At the DFT (PBEsol) level, triclinic LiAg₃Cd₂Ge₂Se₆Te₂ [No. 1] shows an E_mix (ref. Li₂CdGeSe₃Te and Ag₂CdGeSe₃Te, both Cm) of -0.574 meV per atom.